According to DFT-r2SCAN, Rh3IrAl4 (space group P4/mmm, no. 123) has an electronic density of states near the Fermi level (within about 0.2 eV) of 0.267 states/eV per atom.

According to DFT-r2SCAN, ZrNb3CN3 (space group Amm2, no. 38) has an electronic density of states near the Fermi level (within about 0.2 eV) of 0.285 states/eV per atom.

According to WC, La3Al (space group Pm-3m) has an electronic density of states near the Fermi level (within about 0.2 eV) of 1.290 states/eV per atom and an average Fermi velocity of 3.333 10⁵ m/s.

According to DFT-PBEsol, SbRh3 (space group Pm-3m, no. 221) has an electronic density of states near the Fermi level (within about 0.2 eV) of 0.614 states/eV per atom and an average Fermi velocity of 3.130 10⁵ m/s.

At the v2-sregTM level, MgYAu2 (space group P63/mmc) shows an electronic density of states near the Fermi level (within about 0.2 eV) of 0.631 states/eV per atom.

According to r2SCAN+SOC, CaZrTiPt2 (space group I-4m2, no. 119) has an electronic density of states near the Fermi level (within about 0.2 eV) of 0.525 states/eV per atom.

According to DFT-r2SCAN, Sc4Zr2Bi2ON (space group I4/mmm) has an electronic density of states near the Fermi level (within about 0.2 eV) of 0.710 states/eV per atom, a shear modulus (VRH average) of 28.47 GPa, a VRH Young's modulus of 78.68 GPa, an elastic constant C11 of 232.3 GPa, an elastic constant C12 of 59.09 GPa and an elastic constant C13 of 71.89 GPa.

At the DFT-HSE06 level, Rh3Zn (space group P4/mmm) (on the lattice of Cu3Zn) shows an electronic density of states near the Fermi level (within about 0.2 eV) of 0.601 states/eV per atom and an average Fermi velocity of 5.009 10⁵ m/s.

At the DFT-r2SCAN level, Zr2CoSi2 (space group C2/m) (+1.6% uniaxial strain along [010], other dimensions held) shows an electronic density of states near the Fermi level (within about 0.2 eV) of 0.674 states/eV per atom, a strain energy Es of 3.318 meV per atom and a uniaxial tensile stress (negative in compression) of 4.147 GPa.

According to DFT-PBEsol, MnCo2In (space group Fm-3m, no. 225) has an electronic density of states near the Fermi level (within about 0.2 eV) of 0.813 states/eV per atom, an average Fermi velocity of 1.954 10⁵ m/s, a spin polarisation in the vicinity of the Fermi level of 34.68 %, a shear modulus (VRH average) of 70.86 GPa, a VRH Young's modulus of 188.1 GPa and an elastic constant C11 of 228.9 GPa.

At the DFT-HSE06 level, Mo2RuRh3Si2 (space group I4mm, no. 107) (-2.4% uniaxial deformation along [110], cell otherwise fixed) shows an electronic density of states near the Fermi level (within about 0.2 eV) of 0.293 states/eV per atom.

According to DFT-PBEsol, Rh3In (space group Pm-3m, no. 221) has an electronic density of states near the Fermi level (within about 0.2 eV) of 1.154 states/eV per atom, an average Fermi velocity of 2.901 10⁵ m/s, an intraband plasma frequency ωp (isotropic average) of 4.931 eV and an orientationally averaged ρλ figure of merit of 7.955 10⁻¹⁶ Ω m².

According to DFT-PBEsol, Li2Ga (space group Cmcm, no. 63) (+2% uniaxial deformation along [010], cell otherwise fixed) has an electronic density of states near the Fermi level (within about 0.2 eV) of 0.242 states/eV per atom, a strain energy Es of 1.074 meV per atom and a uniaxial tensile stress (negative in compression) of 1.016 GPa.

According to optB88-vdW, TiHf2 (space group Cmmm, no. 65) has an electronic density of states near the Fermi level (within about 0.2 eV) of 1.890 states/eV per atom.

At the mBEEF level, Pt3Ga (space group Pm-3m, no. 221) (at the lattice parameters of Pt3Sn) shows an electronic density of states near the Fermi level (within about 0.2 eV) of 0.639 states/eV per atom and an average Fermi velocity of 3.384 10⁵ m/s.

According to TM, TiTaWMo (space group Pm, no. 6) has an electronic density of states near the Fermi level (within about 0.2 eV) of 1.014 states/eV per atom and an average Fermi velocity of 3.914 10⁵ m/s.